crystal; space group; system; method; remark; result
amorphous GeS2; -; one H2O molecule, at one cell's lowest site, centred 2.49 Å from the nearest atom of the undisturbed glass, closest contact O to Ge 1.94 Å; r2SCAN+rVV10; "not checked against measurements; a learned potential made the glass"; "dissolution energy (referenced to the free gas, negative if favorable) -1.43 eV; zero-point correction to the dissolution energy 0.06 eV"
interstitial Rh in amorphous Al2SiO5; -; charge state +2, E_F at midgap, averaged over the lowest-energy site of each cell; r2SCAN+rVV10 on r2SCAN geometries; "not checked against measurements; a learned potential made the glass"; "incorporation energy with respect to bulk Rh 3.76 eV; solution energy relative to an isolated Rh atom -2.03 eV"
palladium; Fm-3m, No. 225; Br at a vacancy trap site, bromine uptake from gaseous Br2 at a site bordered by 12 Pd, counting the cost of creating the vacancy; r2SCAN meta-GGA; "not checked against measurements; run without spin, though r2SCAN would give the crystal moments"; "solution energy E_sol excluding zero-point energy 1.17 eV; zero-point-corrected energy of solution ΔE_sol 1.17 eV"
trinickel silicide; Pm-3m, No. 221; I interstitial (I_i), most stable configuration, I chemical potential from HI (reactant) and H2 (product); r2SCAN+rVV10 on rescaled r2SCAN geometries; "not checked against measurements; the lowest interstitial has a host atom off its site, which may take a high barrier to reach; the whole cell distorts with the interstitial, so it may depend much on the cell's size; the small cell strains the interstitial, raising its energy"; "solution energy E_sol excluding zero-point energy 7.86 eV; dissolution energy with r2SCAN zero-point correction 7.88 eV"
hafnium nitride; Fm-3m, No. 225; N-site Sn (Sn_N), rich limits from the elemental reference phases or the onset of spontaneous vacancy formation, neglecting secondary compound phases; optB86b-vdW on r2SCAN geometries; not checked against measurements; "Sn impurity formation energy in the Hf-rich limit, referenced to bulk Sn 7.31 eV; Sn impurity formation energy in the N-rich limit, referenced to bulk Sn 8.97 eV"
added Pt atom in a-SiN:H (H content 20 at.%); -; charge state +4, E_F at midgap, averaged over the lowest-energy site of each cell; r2SCAN+rVV10 on r2SCAN geometries; "not checked against measurements; the glass is a bond-switching model; charge or spin leaves the guest in some cells; the guest binds to a flaw of the glass in some cells"; "incorporation energy with respect to bulk Pt 8.99 eV; solution energy relative to an isolated Pt atom 2.88 eV"
tantalum; P42/mnm, No. 136; substitutional Cr atom (Cr_Ta), most stable of the symmetry-inequivalent sites; r2SCAN meta-GGA; not checked against measurements; heat of solution of Cr from bulk chromium 0.36 eV
Zr2Al2O7 with an amorphous structure; -; one Ar atom, most stable site in a single supercell, center 1.25 Å from the nearest unperturbed host atom, shortest guest–host distance d(Ar–Al) = 2.37 Å; rev-vdW-DF2 on r2SCAN+rVV10 geometries; "not checked against measurements; a learned potential made the glass; bonds of the glass change"; dissolution energy (referenced to the free gas, negative if favorable) 3.13 eV
an extra Pd atom in amorphous HfO2; -; charge 0, mean over cells' lowest sites; DD-PBE0 on r2SCAN geometries; "not checked against measurements; a learned potential made the glass; the glass settled further in some cells"; solution energy relative to an isolated Pd atom -1.58 eV
rhodium silicide; Pnma, No. 62; Si-site Sn (Sn_Si), rich limits from the elemental reference phases or the onset of spontaneous vacancy formation, neglecting secondary compound phases; RPBE on r2SCAN geometries; not checked against measurements; "Sn impurity formation energy in the Rh-rich limit, referenced to bulk Sn -0.17 eV; Sn impurity formation energy in the Si-rich limit, referenced to bulk Sn 1.41 eV"
tantalum nitride; P-62m, No. 189; Ta-site In (In_Ta), most favorable crystallographically distinct site, rich conditions limited only by the pure elements or spontaneous vacancies, no other intermetallics or compounds included; RPBE on r2SCAN geometries; "not checked against measurements; may not be converged with the cell's size"; "In impurity formation energy in the Ta-rich limit, referenced to bulk In 3.96 eV; In impurity formation energy in the N-rich limit, referenced to bulk In 1.99 eV"
interstitial W in amorphous Si3N4; -; charge state +4, E_F at midgap, averaged over the lowest-energy site of each cell; r2SCAN+rVV10 on r2SCAN geometries; "not checked against measurements; a learned potential made the glass; the guest binds to a flaw of the glass in some cells; the glass settled further in some cells"; "incorporation energy with respect to bulk W 6.69 eV; solution energy relative to an isolated W atom -1.67 eV"
zirconium disilicide; Cmcm, No. 63; Si-site Ca (Ca_Si), most stable of the symmetry-inequivalent sites; r2SCAN meta-GGA; not checked against measurements; defect formation energy of dissolved Ca, chemical potentials fixed by bulk Ca and bulk Si 2.07 eV
interstitial Au in organosilicate glass (SiCOH) with CH2 making up a quarter of the inter-silicon bridges; -; charge state +3, E_F at midgap, averaged over the lowest-energy site of each cell; r2SCAN meta-GGA; "not checked against measurements; the glass is a bond-switching model"; "incorporation energy with respect to bulk Au 9.95 eV; solution energy relative to an isolated Au atom 6.52 eV"
ruthenium monosilicide; Pm-3m, No. 221; Si-site Sn (Sn_Si), rich limits from the elemental reference phases or the onset of spontaneous vacancy formation, neglecting secondary compound phases; optB86b-vdW on r2SCAN geometries; not checked against measurements; "Sn impurity formation energy in the Ru-rich limit, referenced to bulk Sn 1.57 eV; Sn impurity formation energy in the Si-rich limit, referenced to bulk Sn 2.18 eV"
molybdenum disilicide; I4/mmm, No. 139; Mg interstitial (Mg_i); optB86b-vdW on r2SCAN geometries; "not checked against measurements; may not be converged with the cell's size; it pushes an atom of Si off its site"; heat of solution of Mg from bulk magnesium 5.59 eV
zirconium nitride; Fm-3m, No. 225; Zr-site Sc (Sc_Zr); PBEsol on r2SCAN geometries; not checked against measurements; defect formation energy of dissolved Sc, chemical potentials fixed by bulk Sc and bulk Zr -0.50 eV
osmium; P63/mmc, No. 194; substitutional Y atom (Y_Os); PBEsol on r2SCAN geometries; not checked against measurements; heat of solution of Y from bulk yttrium 2.11 eV
hafnium carbide; Fm-3m, No. 225; Hf-site Ni (Ni_Hf); PBEsol on r2SCAN geometries; not checked against measurements; defect formation energy of dissolved Ni, chemical potentials fixed by bulk Ni and bulk Hf 6.00 eV
AlTi2N; P63/mmc, No. 194; Al-site Cr (Cr_Al); optB86b-vdW on r2SCAN geometries; not checked against measurements; defect formation energy of dissolved Cr, chemical potentials fixed by bulk Cr and bulk Al 1.81 eV
Ti2AlC; P63/mmc; interstitial Li; PBEsol on r2SCAN geometries; "not checked against measurements; a structure wasn't relaxed in its final electronic state"; heat of solution of Li from bulk lithium 1.11 eV
Ir atom added to borophosphosilicate glass (3 B : 2 P : 14 Si); -; charge state +1, E_F at midgap, averaged over the lowest-energy site of each cell; PBEsol on r2SCAN geometries; "not checked against measurements; the glass is a bond-switching model"; "incorporation energy with respect to bulk Ir 5.96 eV; solution energy relative to an isolated Ir atom -2.42 eV"
GeSe with an amorphous structure; -; one N2 molecule, most stable site in a single supercell, center 2.87 Å from the nearest unperturbed host atom, shortest guest–host distance d(N–Ge) = 3.07 Å; rev-vdW-DF2 on r2SCAN+rVV10 geometries; "not checked against measurements; a learned potential made the glass"; dissolution energy (referenced to the free gas, negative if favorable) 0.24 eV
SiOₓ (amorphous, x = 1.75, cell formula Si40O70); -; one HF molecule, most stable site in a single supercell, center 2.57 Å from the nearest unperturbed host atom, shortest guest–host distance d(H–O) = 1.64 Å; r2SCAN on r2SCAN+rVV10 geometries; "not checked against measurements; the glass is a bond-switching model"; dissolution energy (referenced to the free gas, negative if favorable) -0.42 eV